1. Mg2Ag4Si2Se5S3 in P1: HSEsol (remark: doubtful: it includes the strain energy of another functional's geometry) mixing enthalpy with respect to Pmn21 MgAg2SiSe4 and Pmn21 MgAg2SiS4 6.961 meV atom⁻¹